Computed values

| crystal | case | theory | remark | result |
|---|---|---|---|---|
| Ge(111)-H surface | neutral B atom on Ge's site, lateral cell area of 1.25 nm² | r2SCAN+rVV10 | this method missed its lab check | segregation energy from the eighth atomic layer to the top atomic layer (negative if favourable) -0.36 eV; segregation energy from the eighth atomic layer to the second atomic layer (negative if favourable) -0.10 eV; segregation energy from the eighth atomic layer to the third atomic layer (negative if favourable) -0.04 eV; segregation energy from the eighth atomic layer to the fourth atomic layer (negative if favourable) 0.01 eV; segregation energy from the eighth atomic layer to the top atomic layer, with that site's H gone to the gas as ½ H2 (negative if favourable) 0.63 eV |
| H-covered Ge(111) | neutral Si atom on Ge's site, 1.25 nm² cell | HSE06-D3(BJ)//r2SCAN+rVV10 | r2SCAN+rVV10 missed its lab check | segregation energy from the eighth atomic layer to the top atomic layer (negative if favourable) -0.15 eV; segregation energy from the eighth atomic layer to the second atomic layer (negative if favourable) -0.02 eV; segregation energy from the eighth atomic layer to the third atomic layer (negative if favourable) -0.01 eV; segregation energy from the eighth atomic layer to the fourth atomic layer (negative if favourable) 0.00 eV |
| bare (001) face of GaAs with the β-type centered (4×4) reconstruction | neutral C atom on As's site, lateral cell area of 1.28 nm² | RPBE//r2SCAN+rVV10 | r2SCAN+rVV10 missed its lab check; may include the trapping of the dopant's carrier | segregation energy from the eighth atomic layer to the top atomic layer (negative if favourable) 0.36 eV; segregation energy from the eighth atomic layer to the second atomic layer (a fourfold site next to two anions) (negative if favourable) 0.06 eV; segregation energy from the eighth atomic layer to the second atomic layer (a threefold site next to one anion) (negative if favourable) 0.15 eV; segregation energy from the eighth atomic layer to the fourth atomic layer (negative if favourable) -0.34 eV; segregation energy from the eighth atomic layer to the sixth atomic layer (negative if favourable) 0.07 eV |
| Si(111)-H surface | neutral Ga atom on Si's site, lateral cell area of 1.15 nm² | r2SCAN+rVV10 | this method missed its lab check | segregation energy from the eighth atomic layer to the top atomic layer (negative if favourable) 0.26 eV; segregation energy from the eighth atomic layer to the second atomic layer (negative if favourable) 0.12 eV; segregation energy from the eighth atomic layer to the third atomic layer (negative if favourable) -0.01 eV; segregation energy from the eighth atomic layer to the fourth atomic layer (negative if favourable) 0.01 eV; segregation energy from the eighth atomic layer to the top atomic layer, with that site's H gone to the gas as ½ H2 (negative if favourable) 0.05 eV |
| bare (001) face of GaAs with the β-type centered (4×4) reconstruction | neutral Sb atom on As's site, lateral cell area of 1.28 nm² | ωB97M-V//r2SCAN+rVV10 | r2SCAN+rVV10 missed its lab check | segregation energy from the eighth atomic layer to the top atomic layer (negative if favourable) -0.81 eV; segregation energy from the eighth atomic layer to the second atomic layer (a fourfold site next to two anions) (negative if favourable) -0.36 eV; segregation energy from the eighth atomic layer to the second atomic layer (a threefold site next to one anion) (negative if favourable) -0.48 eV; segregation energy from the eighth atomic layer to the fourth atomic layer (negative if favourable) -0.20 eV; segregation energy from the eighth atomic layer to the sixth atomic layer (negative if favourable) 0.04 eV |
| Si(111)-H surface | neutral C atom on Si's site, lateral cell area of 1.15 nm² | HSE06-D3(BJ)//r2SCAN+rVV10 | r2SCAN+rVV10 missed its lab check | segregation energy from the eighth atomic layer to the top atomic layer (negative if favourable) -0.96 eV; segregation energy from the eighth atomic layer to the second atomic layer (negative if favourable) -0.69 eV; segregation energy from the eighth atomic layer to the third atomic layer (negative if favourable) -0.28 eV; segregation energy from the eighth atomic layer to the fourth atomic layer (negative if favourable) -0.08 eV |
| H-covered diamond(111) | neutral Sn atom on C's site, lateral cell size 0.88 nm² | r2SCAN+rVV10 | this method missed its lab check; includes a rearrangement of the surface | segregation energy from the eighth atomic layer to the top atomic layer (negative if favourable) -6.86 eV; segregation energy from the eighth atomic layer to the second atomic layer (negative if favourable) -4.37 eV; segregation energy from the eighth atomic layer to the third atomic layer (negative if favourable) -1.80 eV; segregation energy from the eighth atomic layer to the fourth atomic layer (negative if favourable) -0.32 eV |
| Si(111)-H surface | neutral Sn atom on Si's site, lateral cell area of 1.15 nm² | rev-vdW-DF2//r2SCAN+rVV10 | r2SCAN+rVV10 missed its lab check | segregation energy from the eighth atomic layer to the top atomic layer (negative if favourable) 0.09 eV; segregation energy from the eighth atomic layer to the second atomic layer (negative if favourable) -0.05 eV; segregation energy from the eighth atomic layer to the third atomic layer (negative if favourable) -0.09 eV; segregation energy from the eighth atomic layer to the fourth atomic layer (negative if favourable) -0.02 eV |